r2SCAN run on Pb2ZnSe3 (Cc) finished: average electron effective mass = 0.47 mₑ
mTASK run on ZnHgSi2O6 (R3) finished: average electron effective mass = 0.36 mₑ
r2SCAN+D3(BJ) run on Y3H3I2ClBr3 (Cm) (remark: doubtful) finished: average electron effective mass = 1.07 mₑ
r2SCAN run on YHfNO2 (I212121) finished: average electron effective mass = 0.58 mₑ
r2SCAN+rVV10 run on lead cadmium telluride (PbCdTe2) (P3m1) finished: average electron effective mass = 0.34 mₑ
LDA run on calcium ruthenium hydride (Ca2RuH6) (Fm-3m), on the lattice of Sr2RuH6 finished: average electron effective mass = 0.69 mₑ
r2SCAN run on YNbO4 (P2/c) finished: average electron effective mass = 1.99 mₑ
r2SCAN run on Ga3Al2P4Sb (R3m) (remark: doubtful) finished: average electron effective mass = 0.21 mₑ
PBEsol run on cesium palladium iodide (CsPdI3) (C2/m) (remark: doubtful) finished: average electron effective mass = 2.00 mₑ
AK13 run on ZnHgSSe (Cc) finished: average electron effective mass = 0.17 mₑ
PBEsol run on Al2GeTe (I-42d) (remark: doubtful) finished: average electron effective mass = 0.32 mₑ
PBEsol run on Hg3Zn3S4Se2 (P3m1) (remark: doubtful: the gap is so narrow that the bands may be inverted) finished: average electron effective mass = 0.04 mₑ
HISS run on Ga4CO4 (I-4) finished: average electron effective mass = 0.30 mₑ
LDA run on aluminum tungsten oxide (Al2WO6) (P-31m) finished: average electron effective mass = 1.44 mₑ
r2SCAN run on Li4CuPBrCl (Imm2) finished: average electron effective mass = 0.55 mₑ
MGGAC run on barium gallium arsenide (BaGa2As2) (R-3m) finished: average electron effective mass = 0.40 mₑ
PBEsol run on RbBrF2 (R-3m) finished: average electron effective mass = 1.09 mₑ
r2SCAN run on Ge4SnSSe4 (R3m) (remark: doubtful: it relaxed to a cell whose proportions differ from the given one's by over 8%) finished: average electron effective mass = 0.24 mₑ
TASK run on Ag2GeS2Te (Imm2) finished: average electron effective mass = 0.16 mₑ
r2SCAN run on Zn3Se2Te (Imm2) finished: average electron effective mass = 0.12 mₑ
mBJ run on β-Co2As2O7 (C2/m) finished: average electron effective mass = 0.46 mₑ
r2SCAN run on MgHgGe2As3P (P1) finished: average electron effective mass = 0.05 mₑ
WC run on TlPbGaF6 (P3) finished: average electron effective mass = 0.70 mₑ
r2SCAN+D3(BJ)-ATM run on Cd2SnO4 (C2/m) finished: average electron effective mass = 0.20 mₑ [experiment: Cd2SnO4 (phase not stated): electron mass 0.11 m_e (film, 4.7e+19 carriers per cm³, degenerate n-type, varies with carrier density)]
rev-vdW-DF2 run on potassium rhodium selenide (KRhSe2) (R-3m) finished: average electron effective mass = 0.29 mₑ
PBEsol run on BeCuAs (R-3m) finished: average electron effective mass = 0.37 mₑ
PBEsol run on magnesium mercury sulfide (MgHgS2) (R3m) finished: average electron effective mass = 0.10 mₑ
r2SCAN run on Zn5S2Se2Te (R3m) finished: average electron effective mass = 0.16 mₑ
r2SCAN run on rubidium thallium indium bromide (RbTl2InBr4) (P2/m) (remark: doubtful) finished: average electron effective mass = 0.37 mₑ
MS-B86bl run on Te3SeO8 (C2) finished: average electron effective mass = 0.97 mₑ
TASK run on zinc hafnium nitride (ZnHfN2) (R-3m) finished: average electron effective mass = 0.55 mₑ
rVV10 run on Al3VO4Cl4 (Fmm2) (remark: doubtful) finished: average electron effective mass = 6.65 mₑ